DFT results

vdW-DF3-opt1 run on LaRuPbSi (P21/m) finished: enthalpy of formation = -0.65 eV per atom
MS1 run on InGa2Al3P6 (R3) finished: electron effective mass m* = 0.31 m₀
r2SCAN+rVV10 run on Zr3HfSe2Te6 (P2/m), +2.4% biaxial strain in the (010) plane finished: lattice parameter a = 9.720 Å, b-axis lattice constant = 3.914 Å, lattice constant c = 9.847 Å, theoretical density = 6.098 g/cm³, ⟨dNN⟩ = 2.812 Å, minimum first-shell distance around Te = 2.890 Å
vdW-DF run on CuAgAl2S3Te (Cm) (remark: doubtful: it includes the strain energy of another functional's geometry) finished: enthalpy of formation = -0.76 eV per atom
TASK run on CsCN5O2 (Cc) finished: calculated smallest valence-to-conduction band gap at the same k-point = 3.458 eV
r²SCAN run on CaCdCu4O6 (Pmm2), +1% biaxial strain in the (001) plane finished: reflectivity at 589 nm = 18.81 %, index of refraction n for 589 nm light = 1.906, optical extinction coefficient at a wavelength of 589 nm = 0.973, index of refraction n for 193 nm light = 1.805, optical extinction coefficient at a wavelength of 193 nm = 0.912
BEEF-vdW run on NaSrGeNbO6 (F-43m) finished: average volume per atom = 11.9 Å3/atom
PBE0 run on GdNbO4 (C2/c), +2% uniaxial strain along [010], other dimensions held finished: net magnetic moment μ = 1.17 Bohr magnetons per atom